Simulation summary

An O atom (bonded to 4 In; 2.75 Å from the defect) at an O vacancy (charge 0; the missing O was bonded to 4 In; nearest metals In at 1.8 Å, In at 2.0 Å, In at 2.4 Å, In at 2.7 Å and In at 3.9 Å) in non-crystalline In–Ga–Zn oxide with [In]:[Ga]:[Zn] = 10:1:1 was studied in LAK on r²SCAN geometries (remark: such values missed their lab check; a learned potential made the glass), where its quadrupole coupling C_Q of ¹⁷O equals 3.52 MHz.
Within HSE06 on r²SCAN geometries, an O atom (bonded to 3 In and 1 Ga; 2.79 Å from the defect) at interstitial H (charge -1; as H on metal; nearest metals In at 1.8 Å, Ga at 2.5 Å, Ga at 2.8 Å, Ga at 2.9 Å and Ga at 3.0 Å) in amorphous In-Ga oxide (In:Ga = 2:1) (remark: such values missed their lab check; a learned potential made the glass; usually not the lowest form at this charge; includes a lasting rearrangement of the glass; the sign means little, as η is near 1) is found to have a quadrupole coupling C_Q of ¹⁷O of -2.70 MHz.
An O atom (neighbours Ga at 1.77 Å (which has 4 O), Ga at 1.82 Å (3 O); 2.96 Å from the defect) at an O vacancy (charge 0; the missing O was bonded to 3 Ga; nearest metals Ga at 1.5 Å, Ga at 1.5 Å, Ga at 3.4 Å, Ga at 3.7 Å and Ga at 3.7 Å) in amorphous In-Ga oxide (In:Ga = 1:5) was studied in LAK on r²SCAN geometries (remark: such values missed their lab check; a learned potential made the glass; includes a lasting rearrangement of the glass), where its quadrupole coupling C_Q of ¹⁷O equals -5.31 MHz and its field-gradient asymmetry η equals 0.21.
An O atom (bonded to 3 Ga; 2.56 Å from the defect) at an O vacancy holding one H (charge +1; as H on metal; the missing O was bonded to 1 In, 1 Ga and 1 Zn; nearest metals Ga at 2.1 Å, Zn at 2.1 Å, In at 2.7 Å, Ga at 2.7 Å and Zn at 3.1 Å) in non-crystalline In–Ga–Zn oxide with [In]:[Ga]:[Zn] = 1:4:1 was studied in HSE06 on r²SCAN geometries (remark: such values missed their lab check; a learned potential made the glass), where its quadrupole coupling C_Q of ¹⁷O equals 4.23 MHz.
An O atom (bonded to 1 Ga and 2 Zn; 2.93 Å from the defect) at an O vacancy (charge 0; the missing O was bonded to 3 Ga; nearest metals Ga at 1.4 Å, Ga at 1.6 Å, Ga at 2.0 Å, Zn at 3.4 Å and Ga at 3.5 Å) in amorphous Ga-Zn oxide (Ga:Zn = 2:1) was studied in DFT-r2SCAN (remark: such values missed their lab check; a learned potential made the glass), where its quadrupole coupling C_Q of ¹⁷O equals 4.78 MHz and its field-gradient asymmetry η equals 0.57.
Within HSE06 on r²SCAN geometries, an O atom (bonded to 3 Ga; 2.92 Å from the defect) at interstitial H (charge -1; as H on metal; nearest metals Ga at 1.7 Å, Zn at 1.7 Å, Ga at 3.0 Å, Ga at 3.1 Å and Ga at 3.2 Å) in amorphous Ga-Zn-O with Ga:Zn = 5:1 (remark: such values missed their lab check; a learned potential made the glass; usually not the lowest form at this charge; includes a lasting rearrangement of the glass) is found to have a quadrupole coupling C_Q of ¹⁷O of 5.80 MHz.
An O atom (neighbours Zn at 1.90 Å (which has 3 O), Zn at 1.94 Å (4 O), Zn at 1.98 Å (4 O), Zn at 2.03 Å (4 O); 3.02 Å from the defect) at an O vacancy (charge 0; the missing O was bonded to 1 In and 3 Zn; nearest metals In at 2.1 Å, Zn at 2.2 Å, Zn at 2.5 Å, Zn at 2.7 Å and Zn at 3.1 Å) in amorphous In-Zn-O with In:Zn = 1:5 was studied in LAK on r²SCAN geometries (remark: such values missed their lab check; a learned potential made the glass; it may ionize in a larger cell), where its quadrupole coupling C_Q of ¹⁷O equals 3.18 MHz and its field-gradient asymmetry η equals 0.51.
Within DFT-r2SCAN, an O atom (bonded to 2 In and 1 Ga; 3.12 Å from the defect) at an O vacancy (charge 0; the missing O was bonded to 1 In and 2 Ga; nearest metals Ga at 1.5 Å, In at 1.6 Å, Ga at 2.6 Å, Ga at 3.3 Å and In at 3.4 Å) in amorphous In-Ga-O with In:Ga = 1:1 (remark: such values missed their lab check; a learned potential made the glass) is found to have a quadrupole coupling C_Q of ¹⁷O of 4.95 MHz and a field-gradient asymmetry η of 0.32.
Within LAK on r²SCAN geometries, an O atom (bonded to 3 In and 1 Zn; 3.90 Å from the defect) at an O vacancy (charge 0; the missing O was bonded to 4 Zn; nearest metals Zn at 1.6 Å, Zn at 1.6 Å, Zn at 1.7 Å, Zn at 2.1 Å and Ga at 3.5 Å) in non-crystalline In–Ga–Zn oxide with [In]:[Ga]:[Zn] = 5:1:6 (remark: such values missed their lab check; a learned potential made the glass; the sign means little, as η is near 1) is found to have a quadrupole coupling C_Q of ¹⁷O of 1.60 MHz.
An O atom (bonded to 4 In; 2.92 Å from the defect) at an O vacancy holding two H (charge +2; as one H on metal and a hydroxyl; the missing O was bonded to 2 In and 2 Zn; nearest metals Zn at 2.2 Å, In at 2.2 Å, Zn at 2.3 Å, In at 2.6 Å and In at 2.9 Å) in amorphous In-Zn oxide (In:Zn = 2:1) was studied in HSE06 on r²SCAN geometries (remark: such values missed their lab check; a learned potential made the glass; includes a lasting rearrangement of the glass), where its quadrupole coupling C_Q of ¹⁷O equals 2.10 MHz.
An O atom (bonded to 1 In and 2 Ga; 3.40 Å from the defect) at an O vacancy with one H 3.6 Å away (charge -1; as H on metal; the missing O was bonded to 1 In and 2 Ga; the metals nearest to the vacant site are In at 1.5 Å, Ga at 1.7 Å, In at 2.5 Å, Ga at 3.0 Å and Ga at 3.3 Å) in amorphous In-Ga-O with In:Ga = 1:2 was studied in HSE06 on r²SCAN geometries (remark: such values missed their lab check; a learned potential made the glass; metals trap two of the electrons, and in HSE06 such forms are almost never as stable as charge +1), where its quadrupole coupling C_Q of ¹⁷O equals 6.14 MHz.
An O atom (bonded to 2 In and 2 Zn at 1.89 to 2.15 Å) in amorphous In-Zn-O with In:Zn = 1:2 (defect-free, melt-quenched sample 7) was studied in HSE06 on r²SCAN geometries (remark: such values missed their lab check; a learned potential made the glass), where its quadrupole coupling C_Q of ¹⁷O equals -1.83 MHz.
An O atom (bonded to 3 Ga; to 3 Ga and 1 Zn without the defect; 3.37 Å from the defect) at interstitial H (charge -1; as a hydroxyl; nearest metals Zn at 2.2 Å, Zn at 2.3 Å, Ga at 2.4 Å, Ga at 2.5 Å and Zn at 2.6 Å) in amorphous Ga-Zn-O with Ga:Zn = 1:1 was studied in DFT-r2SCAN (remark: such values missed their lab check; a learned potential made the glass; metals trap two of the electrons; includes a lasting rearrangement of the glass), where its quadrupole coupling C_Q of ¹⁷O equals 4.67 MHz and its field-gradient asymmetry η equals 0.50.
Within HSE06 on r²SCAN geometries, an O atom (bonded to 3 Ga; 2.87 Å from the defect) at an O vacancy with one H 3.0 Å away (charge -1; as H on metal; the missing O was bonded to 3 Ga; the metals nearest to the vacant site are Ga at 1.5 Å, Ga at 1.8 Å, Ga at 2.3 Å, Ga at 3.2 Å and Ga at 3.5 Å) in amorphous Ga2O3 (remark: such values missed their lab check; a learned potential made the glass; metals trap two of the electrons) is found to have a quadrupole coupling C_Q of ¹⁷O of 4.37 MHz.
Within HSE06 on r²SCAN geometries, an O atom (bonded to 3 Ga at 1.82 to 2.02 Å) in non-crystalline In–Ga–Zn oxide with [In]:[Ga]:[Zn] = 2:3:1 (defect-free, melt-quenched sample 4) (remark: such values missed their lab check; a learned potential made the glass) is found to have a quadrupole coupling C_Q of ¹⁷O of 4.03 MHz.
An O atom (bonded to 2 In and 1 Ga; 2.48 Å from the defect) at an O vacancy holding two H (charge 0; as two H on metals; the missing O was bonded to 3 In and 1 Ga; nearest metals In at 2.1 Å, Ga at 2.2 Å, In at 2.4 Å, In at 2.4 Å and Ga at 3.7 Å) in non-crystalline In–Ga–Zn oxide with [In]:[Ga]:[Zn] = 3:2:1 was studied in HSE06 on r²SCAN geometries (remark: such values missed their lab check; a learned potential made the glass), where its quadrupole coupling C_Q of ¹⁷O equals 5.24 MHz.